{"compound": "B1 vanadium(IV) carbide", "method": "r2SCAN", "density [g/cm³]": 5.875, "mean distance to the nearest neighbour [Å]": 2.072, "lattice constant a [Å]": 4.144, "mean distance from V to its 6 nearest neighbours [Å]": 2.072, "experimental value": "density 5.77 g/cm³ (face-centred cubic), a = 4.182 Å (NaCl type)"}
{"compound": "Ba2AgIrS4", "space_group": "C2/m", "system": "1 + 1 superlattice", "method": "r2SCAN", "density [g/cm³]": 5.639, "mean distance to the nearest neighbour [Å]": 2.575, "lattice constant a [Å]": 10.82, "lattice constant b [Å]": 6.890, "lattice constant c [Å]": 5.564, "β of the conventional cell [°]": 93.19}
{"compound": "NaLiB2C2", "space_group": "P-6m2, no. 187", "system": "(2+2) SL", "method": "r2SCAN", "density [g/cm³]": 2.461, "mean distance to the nearest neighbour [Å]": 1.899, "lattice constant a [Å]": 2.774, "lattice constant c [Å]": 15.30, "mean distance from Li to its 12 nearest neighbours [Å]": 2.368, "mean distance from Na to its 12 nearest neighbours [Å]": 2.626}
{"compound": "Fe2Co2Ni3Pd3", "space_group": "Pc", "system": "2 + 2 superlattice", "method": "PBEsol", "density [g/cm³]": 10.05, "mean distance to the nearest neighbour [Å]": 2.473, "lattice constant a [Å]": 10.58, "lattice constant b [Å]": 5.145, "lattice constant c [Å]": 4.442, "β of the conventional cell [°]": 97.68}
{"compound": "ZrTaSiGe3", "space_group": "Pmm2, no. 25", "system": "(1+1) SL", "method": "r2SCAN", "density [g/cm³]": 8.574, "mean distance to the nearest neighbour [Å]": 2.757, "lattice constant a [Å]": 4.759, "lattice constant b [Å]": 4.761, "lattice constant c [Å]": 8.858, "mean distance from Ta to its 10 nearest neighbours [Å]": 2.749}
{"compound": "Ta4MoWFe2", "space_group": "P4/mmm, no. 123", "system": "(1+1) SL", "method": "PBEsol", "density [g/cm³]": 15.21, "mean distance to the nearest neighbour [Å]": 2.690, "lattice constant a [Å]": 3.138, "lattice constant c [Å]": 12.36, "mean distance from Mo to its 8 nearest neighbours [Å]": 2.726, "mean distance from W to its 8 nearest neighbours [Å]": 2.741}
{"compound": "YNi2Si2", "space_group": "P4/nmm", "method": "r2SCAN", "density [g/cm³]": 5.946, "mean distance to the nearest neighbour [Å]": 2.448, "lattice constant a [Å]": 3.931, "lattice constant c [Å]": 9.485, "mean distance from Si to its 4 nearest neighbours [Å]": 2.307}
{"compound": "NaLiSc2S4", "space_group": "P3m1, no. 156", "system": "(3+3) SL", "method": "r2SCAN", "density [g/cm³]": 2.669, "mean distance to the nearest neighbour [Å]": 2.632, "lattice constant a [Å]": 3.715, "lattice constant c [Å]": 38.74, "mean distance from Na to its 6 nearest neighbours [Å]": 2.854, "mean distance from Li to its 6 nearest neighbours [Å]": 2.718}
{"compound": "Zr2TeSe", "space_group": "Pmc21, no. 26", "system": "(1+1) SL", "method": "r2SCAN", "density [g/cm³]": 7.046, "mean distance to the nearest neighbour [Å]": 2.785, "lattice constant a [Å]": 3.692, "lattice constant b [Å]": 6.857, "lattice constant c [Å]": 7.243, "mean distance from Te to its 6 nearest neighbours [Å]": 2.908}
{"compound": "Ta2NiRh", "space_group": "Pmm2", "system": "3 + 3 superlattice", "method": "r2SCAN", "density [g/cm³]": 14.54, "mean distance to the nearest neighbour [Å]": 2.664, "lattice constant a [Å]": 2.790, "lattice constant b [Å]": 13.51, "lattice constant c [Å]": 4.760, "mean distance from Rh to its 12 nearest neighbours [Å]": 2.787}
{"compound": "Ca2LaScCu2Se6", "space_group": "Pm", "system": "1 + 1 superlattice", "method": "HSE06", "density [g/cm³]": 4.949, "mean distance to the nearest neighbour [Å]": 2.678, "lattice constant a [Å]": 8.333, "lattice constant b [Å]": 4.005, "lattice constant c [Å]": 8.896, "β of the conventional cell [°]": 102.2}
{"compound": "LaZrMn4", "space_group": "Pmma, no. 51", "system": "(2+2) SL", "method": "PBEsol", "density [g/cm³]": 8.252, "mean distance to the nearest neighbour [Å]": 2.529, "lattice constant a [Å]": 5.162, "lattice constant b [Å]": 4.847, "lattice constant c [Å]": 7.235, "mean distance from Zr to its 16 nearest neighbours [Å]": 2.947}
{"compound": "Co4NiPt", "space_group": "Pmn21, no. 31", "system": "(2+2) SL", "method": "PBEsol", "density [g/cm³]": 12.03, "mean distance to the nearest neighbour [Å]": 2.440, "lattice constant a [Å]": 3.553, "lattice constant b [Å]": 5.040, "lattice constant c [Å]": 7.545, "mean distance from Pt to its 12 nearest neighbours [Å]": 2.541}
{"compound": "MgHf2", "space_group": "R-3m", "method": "r2SCAN", "density [g/cm³]": 9.365, "mean distance to the nearest neighbour [Å]": 3.072, "lattice constant a [Å]": 3.192, "lattice constant c [Å]": 22.99, "mean distance from Hf to its 12 nearest neighbours [Å]": 3.154}
{"compound": "AgCuAuI2Br2", "space_group": "C2", "system": "1 + 1 superlattice", "method": "r2SCAN", "density [g/cm³]": 6.029, "mean distance to the nearest neighbour [Å]": 2.534, "lattice constant a [Å]": 8.591, "lattice constant b [Å]": 11.57, "lattice constant c [Å]": 6.006, "β of the conventional cell [°]": 133.8}
{"compound": "AgHgAlGaO4", "space_group": "P-6m2, no. 187", "system": "(2+2) SL", "method": "r2SCAN", "density [g/cm³]": 8.042, "mean distance to the nearest neighbour [Å]": 2.031, "lattice constant a [Å]": 2.943, "lattice constant c [Å]": 25.83, "mean distance from Al to its 6 nearest neighbours [Å]": 1.940, "mean distance from Ga to its 6 nearest neighbours [Å]": 1.983}